Computed values

Within r2SCAN, CaSnGe₂O₆ (space group C2/c) is found to have a ⟨q_Bader⟩(Ca) of 1.64 e, a ⟨q_Bader⟩(Sn) of 1.46 e, a ⟨q_Bader⟩(Ge) of 2.45 e and a ⟨q_Bader⟩(O) of -1.34 e.
Within r2SCAN+rVV10, C₅H₆ClN₃ (space group P2₁/c) is found to have a ⟨q_Bader⟩(C) of 0.67 e, a ⟨q_Bader⟩(H) of 0.14 e, a ⟨q_Bader⟩(N) of -1.31 e and a ⟨q_Bader⟩(Cl) of -0.25 e.
Within r2SCAN, Cu₂NiTi₃S₈ (space group R-3m) is found to have a ⟨q_Bader⟩(Cu) of 0.63 e, a ⟨q_Bader⟩(Ni) of 0.86 e, a ⟨q_Bader⟩(Ti) of 1.85 e and a ⟨q_Bader⟩(S) of -0.96 e.
Within r2SCAN, MgRhCuZn (space group F-43m) is found to have a ⟨q_Bader⟩(Mg) of 1.59 e, a ⟨q_Bader⟩(Rh) of -1.30 e, a ⟨q_Bader⟩(Cu) of -0.42 e and a ⟨q_Bader⟩(Zn) of 0.13 e.
LaAg2Zn (space group Fm-3m) was studied in r2SCAN, where its ⟨q_Bader⟩(La) equals 1.46 e, its ⟨q_Bader⟩(Ag) equals -0.67 e and its ⟨q_Bader⟩(Zn) equals -0.11 e.
Within r2SCAN, Na₂₁Ba₁₄CaN₆ (space group C2/m) is found to have a ⟨q_Bader⟩(Na) of -0.24 e, a ⟨q_Bader⟩(Ba) of 1.05 e, a ⟨q_Bader⟩(Ca) of 1.41 e and a ⟨q_Bader⟩(N) of -1.85 e.
MnRhZn (space group Cm) was studied in r2SCAN, where its ⟨q_Bader⟩(Mn) equals 0.69 e, its ⟨q_Bader⟩(Rh) equals -0.83 e and its ⟨q_Bader⟩(Zn) equals 0.14 e.
Within r2SCAN, Mo2NiPd6 (space group Fmmm) is found to have a ⟨q_Bader⟩(Mo) of 0.86 e, a ⟨q_Bader⟩(Ni) of 0.09 e and a ⟨q_Bader⟩(Pd) of -0.30 e.